Crystal & Symmetry & Case & Method & Result \\
\hline
Rh7Ni2 & P-31m & Co substituting for Ni, 1 in 6 & r2SCAN & lattice constant a 4.603 Å; lattice constant c 6.486 Å; mean distance from the doped site to its 12 nearest neighbours 2.630 Å; change in volume per atom 0.099 % \\
orthorhombic SrHfO₃ & #63 & ruthenium-for-strontium substitution (4-fold site), 1 of 8 replaced & PBEsol & lattice constant a 8.061 Å; lattice constant b 8.125 Å; lattice constant c 8.127 Å; mean distance from the doped site to its 4 nearest neighbours 2.257 Å; change in volume per atom -1.512 % \\
orthorhombic ZrPdSi & #62 & bismuth-for-zirconium substitution, 25% Bi substitution & r2SCAN & lattice constant a 6.762 Å; lattice constant b 3.959 Å; lattice constant c 7.715 Å; mean distance from the doped site to its 15 nearest neighbours 3.173 Å; change in volume per atom 4.863 % \\
SmNi4Sn2 & I4/mcm & - & PBEsol & lattice constant a 7.629 Å; lattice constant c 7.772 Å; density 9.141 g/cm³; mean distance to the nearest neighbour 2.576 Å; shortest distance between two atoms 2.486 Å \\
ScZr2Rh4Zn & R-3m & - & r2SCAN & lattice constant a 4.510 Å; lattice constant c 22.16 Å; density 8.987 g/cm³; mean distance to the nearest neighbour 2.726 Å; shortest distance between two atoms 2.697 Å \\
orthorhombic Cu₂GeSe₃ & - & gallium-for-germanium substitution, 1 of 5 replaced & r2SCAN & lattice constant a 3.924 Å; lattice constant b 11.75 Å; lattice constant c 5.591 Å; mean distance from the doped site to its 4 nearest neighbours 2.441 Å; change in volume per atom -0.392 % \\
cubic Fe₂CoGe & #216 & gallium-for-cobalt substitution, 1 of 8 replaced & PBEsol & lattice constant a 5.660 Å; mean distance from the doped site to its 8 nearest neighbours 2.516 Å; change in volume per atom 1.692 % \\
Ca3Zr3Te3SO17 & P1 & - & HSE06 & lattice constant a 7.190 Å; lattice constant b 7.470 Å; lattice constant c 7.651 Å \\